Computed values

## amorphous HfO2 with 6.7 OH per nm², reaction O-H* + HfCl4 → O-HfCl3* + HCl at a full inhibitor layer of pyrrole (bound by pyrrole + OH* → C4H4N* + H2O; 3.3 per nm²), 1.19 nm² cell, gas at 10 Pa
transition-state theory on r2SCAN+rVV10 results
remark: not checked against measurements; from a constrained structure, not a true saddle; one patch of a glass that a learned potential made; the true top may be higher; with estimated vibrations
log₁₀ of the Arrhenius prefactor for the surface reaction starting from the adsorbed state, in s⁻¹, at 250 °C: 13.1
log10 k_fwd (k_fwd in s⁻¹, adsorbed reactant) at 250 °C: 3.3

## model SiOCH: methylated a-SiO2, 2.8 Si-CH3 nm⁻², 1.4 OH nm⁻², reaction PhPO3H2 → C6H6O3P* + H* (by O-H scission, opening one of the surface's Si-O bonds; PhPO3H2 = phenylphosphonic acid), 1.45 nm² cell, gas at 10 Pa
transition-state theory on r2SCAN+rVV10 results
remark: this method missed its lab check on sticking probabilities; a lower path may exist; one patch of a glass that a learned potential made; the slab may have a lower form; with estimated vibrations
log₁₀ of the Arrhenius prefactor for the surface reaction starting from the adsorbed state, in s⁻¹, at 250 °C: 12.8
log10 k_fwd (k_fwd in s⁻¹, adsorbed reactant) at 250 °C: -3.8

## clean (100) surface of TiN, reaction Mo(NtBu)2(NMe2)2 → Mo(NtBu)2(NMe2)* + NMe2* (Mo(NtBu)2(NMe2)2 = bis(tert-butylimido)bis(dimethylamido)molybdenum) at a full inhibitor layer of aniline (bound by aniline → C6H6N* + ½ H2; 4.5 per nm²), less one molecule per cell,, 1.78 nm² cell, gas at 10 Pa
transition-state theory on r2SCAN+rVV10 results
remark: not checked against measurements; a higher saddle may lie on the way; from a constrained structure, not a true saddle; the inhibitors move aside, over an unknown barrier; with estimated vibrations
log₁₀ of the Arrhenius prefactor for the surface reaction starting from the adsorbed state, in s⁻¹, at 250 °C: 8.6
log10 k_fwd (k_fwd in s⁻¹, adsorbed reactant) at 250 °C: -19.1

## adsorbate-free amorphous Al2O3, reaction O-[C4H12NSi]* + HfCl4 → O-HfCl3* + [C4H12NSi]Cl* at a full inhibitor layer of (dimethylamino)trimethylsilane (bound by SiMe3(NMe2) → SiC4H12N* + CH3*; 0.9 per nm²), 1.11 nm² cell, gas at 10 Pa
transition-state theory on r2SCAN+rVV10 results
remark: not checked against measurements; from a constrained structure, not a true saddle; one patch of a glass that a learned potential made; with estimated vibrations
log₁₀ of the Arrhenius prefactor for the surface reaction starting from the adsorbed state, in s⁻¹, at 250 °C: 13.1
log10 k_fwd (k_fwd in s⁻¹, adsorbed reactant) at 250 °C: -10.7

## pristine W(110), reaction MoO2Cl2 → MoOCl2* + O* at a full inhibitor layer of acetic acid (bound by AcOH → C2H3O2* + ½ H2; 7.4 per nm²), 1.48 nm² cell, gas at 10 Pa
transition-state theory on r2SCAN+rVV10 results
remark: not checked against measurements; from a constrained structure, not a true saddle; the adsorbed precursor is ionized, so this holds only at about one per cell; the inhibitors move aside, over an unknown barrier; the top may be a constrained point on the way into the layer; with estimated vibrations
log₁₀ of the Arrhenius prefactor for the surface reaction starting from the adsorbed state, in s⁻¹, at 400 °C: 12.0
log10 k_fwd (k_fwd in s⁻¹, adsorbed reactant) at 400 °C: -5.2

## bare Ru(0001), reaction Ru(tmm)(CO)3 → C7H5O3Ru* + H* (by C-H scission; Ru(tmm)(CO)3 = tricarbonyl(trimethylenemethane)ruthenium) at a full inhibitor layer of N,N-dimethylaniline (bound by PhNMe2 → C8H10N* + ½ H2; 1.9 per nm²), 1.57 nm² cell, gas at 10 Pa
transition-state theory on r2SCAN+rVV10 results
remark: not checked against measurements; the inhibitors move aside, over an unknown barrier; with estimated vibrations
log₁₀ of the Arrhenius prefactor for the surface reaction starting from the adsorbed state, in s⁻¹, at 250 °C: 12.5
log10 k_fwd (k_fwd in s⁻¹, adsorbed reactant) at 250 °C: -2.9

## amorphous TiO2 surface with an OH density of 4.1 nm⁻², reaction [C5H5N]H* + HfCl4 → [C5H5N]HfCl3* + HCl at a full inhibitor layer of pyridine (bound by pyridine + H* → C5H6N*; 1.4 per nm²), less one molecule per cell,, 1.46 nm² cell, gas at 10 Pa
transition-state theory on r2SCAN+rVV10 results
remark: not checked against measurements; one patch of a glass that a learned potential made; with estimated vibrations
log₁₀ of the Arrhenius prefactor for the surface reaction starting from the adsorbed state, in s⁻¹, at 250 °C: 13.1
log10 k_fwd (k_fwd in s⁻¹, adsorbed reactant) at 250 °C: -14.7

## bare Mo(110), reaction [O]* + MoO2Cl2 → Cl* + [O]MoO2Cl* at a full inhibitor layer of pivalic acid (bound by tBuCOOH → C5H9O* + O* + ½ H2; 2.6 per nm²), 1.54 nm² cell, gas at 10 Pa
transition-state theory on r2SCAN+rVV10 results
remark: not checked against measurements; from a constrained structure, not a true saddle; the top may be a constrained point on the way into the layer; with estimated vibrations
log₁₀ of the Arrhenius prefactor for the surface reaction starting from the adsorbed state, in s⁻¹, at 400 °C: 12.2
log10 k_fwd (k_fwd in s⁻¹, adsorbed reactant) at 400 °C: 10.6

## pristine Cu(111), reaction Hf(NEtMe)4 → Hf(NEtMe)3* + NEtMe* (Hf(NEtMe)4 = tetrakis(ethylmethylamido)hafnium) at a full inhibitor layer of acetic acid (bound by AcOH → C2H3O2* + ½ H2; 6.7 per nm²), less one molecule per cell,, 1.48 nm² cell, gas at 10 Pa
transition-state theory on r2SCAN+rVV10 results
remark: not checked against measurements; the inhibitors move aside, over an unknown barrier; with estimated vibrations
log₁₀ of the Arrhenius prefactor for the surface reaction starting from the adsorbed state, in s⁻¹, at 250 °C: 10.9
log10 k_fwd (k_fwd in s⁻¹, adsorbed reactant) at 250 °C: -1.3

## a-Si3N4 surface bearing 4.3 NH2 groups and 4.3 NH groups per nm², reaction Ru(PhEt)(Et-chd) → Ru(PhEt)* + Et-chd (Ru(PhEt)(Et-chd) = (1-ethyl-1,4-cyclohexadiene)(ethylbenzene)ruthenium) at a full inhibitor layer of acetylacetone (enol) (bound by Hacac + NH2* → C5H7O2* + NH3; 3.4 per nm²), 1.16 nm² cell, gas at 10 Pa
transition-state theory on r2SCAN+rVV10 results
remark: not checked against measurements; crowded by its periodic images; from a constrained structure, not a true saddle; its edge-sharing tetrahedra may be unusually reactive; one patch of a glass that a learned potential made; the slab has a lower form; with estimated vibrations
log₁₀ of the Arrhenius prefactor for the surface reaction starting from the adsorbed state, in s⁻¹, at 250 °C: 16.0
log10 k_fwd (k_fwd in s⁻¹, adsorbed reactant) at 250 °C: -38.3